## BaMgSiS4 in P2_1/m, no. 11
AM05 results
calculated largest energy gap near the Fermi level: 2.486 eV
calculated E_LUMO − E_HOMO: 2.486 eV

## CdAl2S3Se in P1, neutral S-on-Se antisite, 35-atom cell, from the pure elements
DFT-r2SCAN results
defect formation enthalpy ΔHf: -0.4 eV

## GaAlSeS in P3m1
N12-SX results
calculated Eg: 2.3 eV

## NiCu7 in P2/m, no. 10, neutral Ni vacancy, 32-atom cell, Ni-rich
SevenNet-l3i5 (machine-learned potential) results
defect formation enthalpy ΔHf: 1.0 eV